DFT results

[DFT (PBEsol)] TaLaN2O in #11: bulk elastic modulus = 113 GPa
[MACE-MPA-0 (machine-learned potential)] Sc4YN5 in #12: bulk elastic modulus = 179 GPa
[DFT (PBEsol)] PtIrCaSi2 in #129: bulk elastic modulus = 154 GPa
[PET-OMAD-S+D3(BJ) (machine-learned potential)] BiSbSTe2 in Cm: bulk elastic modulus = 47 GPa
[DFT (PBEsol)] Y2S2Se in #71: bulk elastic modulus = 54 GPa
[MACE-MPA-0+D3(BJ) (machine-learned potential)] V2AgLi3K2O8 in #81: bulk elastic modulus = 58 GPa
[HSE06 hybrid DFT] K2TeI2Br2 in Fmmm: bulk elastic modulus = 9 GPa
[PET-OMAD-S (machine-learned potential)] Zr4N4TeSe in #12: bulk elastic modulus = 146 GPa